Computed values

* near-interface Ga vacancy, HfO₂ on (110) GaAs, 7.1 Å into the GaAs from interface 2, the lower (110) face of GaAs against HfO2, at a site bonded to 4 As, Fermi level at the VBM of GaAs, against α-Ga: HSE06 (remark: one site in one model; a hybrid's energy for a metal is a doubtful reference; not checked against measurements) formation energy, charge state -1 4.20 eV, formation energy, charge state -2 4.55 eV, formation energy, charge state -3 5.22 eV
* diffusion of the pair of substitutional P and a vacancy on Ti sites along the (113) twin boundary in C54 TiSi2, with a the shortest axis and c the longest: PBEsol (remark: not checked against measurements; a lower path may exist) migration activation energy Ea,m parallel to [11̄0] 4.22 eV
* wurtzite GaN (P6₃mc), In_Ga–Va_N complex, charge +2, spin 1/2, about Cs symmetry, nucleus: Ga with 4 N at 1.92 to 1.95 Å, 3.22 Å from the atom with the most spin: PBEsol on HSE06 geometries nuclear quadrupole coupling constant (NQCC) of gallium-69 8.91 MHz, spin density integrated over the atom's Voronoi cell 0.003 electrons
* β-Si₃N₄(0001) surface terminated with 6.0 OH and 6.0 NH per nm², band of the Si-O stretch of OH bonded to Si (mixed with the antisymmetric Si-N stretch of NH bonded to two Si; the lower in wavenumber of 2 such; 6 modes per cell), 1.5 nm² cell: PBEsol (remark: not checked against measurements) IIR per cell (E ⊥ surface) 0.5 km/mol
* TiN(111), with a full layer of F in the places of the next N, band of the symmetric Ti-F stretch of F bonded to three Ti (the higher in wavenumber of 2 such; one mode per cell), 0.9 nm² cell: PBEsol (remark: such values missed their lab check in r2SCAN+rVV10; an idealized termination) vibrational frequency in the harmonic approximation 498 cm-1
* bare Ir(111), ordered monolayer of the carboxylic acid C13H23F3O2 (R-COOH → RCOO* + ½ H2, R = 12,12,12-trifluorododecyl): r2SCAN+rVV10 on rev-vdW-DF2 geometries (remark: this kind of calculation missed its lab check) most stable coverage by energy per molecule (among 3.14, 3.93 and 4.49) 4.49 molecules/nm²
* α-cristobalite SiO2(101) with 4.9 single silanols per nm², reaction O-Zr(NEtMe)3* + NH3 → O-Zr(NH2)(NEtMe)2* + HNEtMe (co-reactant's ligand exchange; following O-H* + Zr(NEtMe)4 → O-Zr(NEtMe)3* + HNEtMe; the grafted Zr is bonded to one O and one OH of the surface), 1.63 nm² cell: RPBE//r2SCAN+rVV10 (remark: r2SCAN+rVV10 missed its lab check on barriers; a lower path may exist; the path ends above the lowest product, and the step's own rise may be far lower) energetic span of the reaction path, desorption included (largest rise from any state to a later one) 0.40 eV
* Mo (Im3̄m), Ru-S complex formed by replacing two Mo atoms with one Ru and one S, 108-site supercell, 2.44 Å apart, on lattice sites 2.73 Å apart, sharing 3 host neighbours: r2SCAN shortest S-Mo interatomic distance 2.61 Å, off-centre shift of sulfur relative to its lattice site 0.20 Å